Calculated properties

Crystal & Space group & Theory & Density ρ [g/cm³] & Cohesive energy (E_coh) [eV atom⁻¹] & DOS at EF [per eV per atom] \\
\hline
YNbPd2Se5 & #25 & r2SCAN+rVV10 & 6.53 & 4.74 & 0.273 \\